Computed values

anti-CdI2-type ditantalum carbide by DFT (PBEsol) → electrical resistivity of a square nanowire 8 nm wide at 300 K (with SOC) 57.3 μΩ·cm
orthorhombic Y3MgIn2 (Cmmm, #65) by r²SCAN, for the best-conducting or the mean polarisation (remark: above a zero of ε1 at 0.58 eV that is too damped to count) → lowest plasmon energy ħω_p (highest-conductivity or averaged polarization) 12.25 eV
Y3GaS2 (C2/m), temperature: 300 by r2SCAN meta-GGA (remark: without scattering by electrons; metallic, and in good metals electrons carry most of the heat; the lattice part leaves out scattering by electrons, so may be too high) → κ_L along the highest-κ direction at 300 K (r2SCAN, BTE) 8.93 W m-1 K-1, isotope-pure κ_ph at T = 300 K, averaged over directions (BTE, r2SCAN) 7.94 W m-1 K-1, phononic thermal conductivity κ_ph parallel to the crystallographic a axis at 300 K from the BTE at the r2SCAN level 8.42 W m-1 K-1, r2SCAN lattice thermal conductivity κ_L in the b direction at 300 K from the phonon Boltzmann equation 6.81 W m-1 K-1, lattice thermal conductivity along [001] at 300 K obtained by solving the BTE with r2SCAN force constants 8.77 W m-1 K-1
Mo9NiSi6 (I-42m) by r²SCAN, intrinsic part, bands filled at 300 K → r2SCAN spin Hall conductivity with spin polarization parallel to the spin current 3 ħ/e S/cm, intrinsic spin Hall conductivity calculated with r²SCAN -107 ħ/e S/cm
orthorhombic YPdZn (Pnma, #62) by r2SCAN meta-GGA → modulus of rigidity (G) 25 GPa, Young's modulus 70 GPa
argutite (germanium(IV) oxide) by a model fitted to full electron-phonon transport (PBEsol, on bands fitted to HSE06's) → optimized power factor S²σ for electron doping (directional mean, model calibrated on full matrix elements) 5.9 μW/(cm K²)
triclinic CaAl2Si6O16 (P1, #1) by r2SCAN meta-GGA → static relative permittivity 4.8
orthorhombic InTe2 (Cmcm, #63), (011) facet by r2SCAN meta-GGA → work function φ 5.25 eV
orthorhombic Cs2Ag2ZrSe4 (C222, #21) by HSE06 hybrid DFT → theoretical E_g^dir 3.12 eV
orthorhombic Sr5NbN5 (Pbcm, #57) by HSE06 hybrid DFT → theoretical band gap E_g 2.08 eV
Ti2WIn (Fm-3m), (210) surface by r2SCAN meta-GGA → work function φ 3.99 eV
orthorhombic YPdGa (Pnma, #62) by r2SCAN meta-GGA → ratio of the second-largest to the largest principal plasma energy 0.99, integrated solar absorptance A_sol of an optically flat surface 40 %, light transmittance τ_v of a layer of thickness 10 nm under daylight illumination 37 %, plasmonic quality factor −ε_1/ε_2 at 633 nm 0.48, reflectance (633 nm) 60 %, reflectance difference between polarizations at 633 nm 6 points
orthorhombic Ac3AlSe6 (Cmc2_1, #36) by DD-r²SCANH with spin-orbit coupling → energy by which the lowest direct gap exceeds the band gap with the DD-r2SCANH functional 0.00 eV
monoclinic Li2Ni3AlO6 (C2, #5) by r²SCAN+U → modulus of rigidity (G) 102 GPa, Young's modulus 253 GPa
orthorhombic Fe2NiB (Pnma, #62), (031) facet by r2SCAN meta-GGA → γ_surf 2.49 J/m²
orthorhombic VO (vanadium(II) oxide) (Pmmn, #59), double counting: following, kelvin: 600 by r²SCAN+DMFT at 600 K, paramagnetic → DMFT bandgap E_g in the PM phase 2.5 eV, maximum persistent local magnetic moment along one axis in the paramagnetic state (DMFT) 2.86 Bohr magnetons, largest single-axis instantaneous local moment from dynamical mean-field theory 2.94 Bohr magnetons
monoclinic Ba3CaPd (Cm, #8) by DFT-LDA → volume 39.5 A^3/atom
Mg3ZnS4 (Pmn21), temperature: 300 by Boltzmann equation in r²SCAN → κ_l,avg at T = 300 K (r²SCAN) 13.85 W m-1 K-1, smallest eigenvalue of the κ_L tensor at 300 K (r2SCAN-BTE) 12.79 W m-1 K-1, κ_L anisotropy (max/min) at 300 K from the r²SCAN phonon BTE 1.13, average frequency-normalised phonon linewidth at 300 K (Boltzmann transport, r2SCAN) 0.80 %, r2SCAN BTE coherent share of κ_lat at 300 K 1.41 %
tetragonal CuGaCl4 (P-42c, #112) by HSE06 hybrid DFT → theoretical band gap E_g 3.81 eV
hexagonal Ba3Ru2TaO9 (P6_3/mmc, #194) by r2SCAN meta-GGA (remark: the magnetic order is undecided) → largest local moment 0.26 Bohr magnetons, magnetization 0.06 T, unsigned degree of spin polarisation at E_F 88 %, energetic preference for ferromagnetism over the lowest-lying alternative ordering 1 meV per magnetic atom
orthorhombic MnIrSi (Pnma, #62) by r2SCAN meta-GGA → E_form -0.71 eV atom⁻¹
Mn3Co4Ge (R-3m), (11-20) surface by r2SCAN meta-GGA → work function φ 4.44 eV
orthorhombic Nb3GaC (Cmcm, #63) by phonons alone in r²SCAN, at 300 K → electron MFP at 300 K (r²SCAN, incl. SOC correction if any) 4.2 nm, resistivity due to phonon scattering at 300 K, calculated with the r2SCAN functional and any correction for spin-orbit interaction 49.01 μΩ·cm
monoclinic Cu2ZnGeSe2S2 (C2, #5) by HSE06+D3 → volume 19.6 A^3/atom
monoclinic Er2O2Te (C2/c, #15), (100) facet by r2SCAN meta-GGA (remark: 4f levels left out) → ionization potential 6.21 eV
trigonal Bi4SnTe7 (P-3m1, #164) by perturbation theory (r²SCAN) → electronic contribution to the dielectric constant as entered in AMSET 27.2
SrOsSi (P4/nmm), (001) surface by r²SCAN+rVV10 → work function φ 2.60 eV
trigonal BaCu2SnS4 (barium copper tin sulfide) (P3_121, #152) by HSE06 hybrid DFT → κ_ph(300 K) along a from HSE06 Boltzmann transport calculations 1.57 W m-1 K-1, lattice contribution to the thermal conductivity along b at 300 K (Boltzmann transport, HSE06 hybrid functional) 1.57 W m-1 K-1, HSE06 lattice thermal conductivity κ_lat in the c direction at 300 K from the phonon Boltzmann equation 1.49 W m-1 K-1, phonon MFP at 50% of cumulative κ_L at 300 K from the HSE06 Boltzmann transport equation 51.6 nm, direction-averaged LTC in the isotopically pure limit at 300 K (phonon BTE at the HSE06 level) 1.55 W m-1 K-1, proportion of heat-carrying phonon scattering due to 4-phonon interactions at 300 K (Peierls-Boltzmann equation, HSE06 hybrid functional) 9.0 %
triclinic Tb3CuO6 (P-1, #2) by r²SCAN+U → bulk modulus B_0 150 GPa
Mg3Zn2Ga3 (Pmmm), (001) surface by r2SCAN meta-GGA → γ_surf 0.76 J/m²
YZrN2 (R-3m) by r2SCAN meta-GGA → E_form -1.97 eV atom⁻¹
cubic Na3LaO3 (Pm-3m, #221) by r2SCAN meta-GGA → phononic thermal conductivity κ_ph parallel to the crystallographic a axis at 300 K from the BTE at the r2SCAN level 5.63 W m-1 K-1, r2SCAN lattice thermal conductivity κ_L in the b direction at 300 K from the phonon Boltzmann equation 5.63 W m-1 K-1, lattice thermal conductivity along [001] at 300 K obtained by solving the BTE with r2SCAN force constants 5.63 W m-1 K-1, cutoff MFP giving half of the total lattice thermal conductivity at 300 K by the BTE with the r2SCAN meta-GGA 20.8 nm, isotope-pure κ_ph at T = 300 K, averaged over directions (BTE, r2SCAN) 5.64 W m-1 K-1, r2SCAN four-phonon scattering fraction for heat-carrying modes at 300 K 17.88 %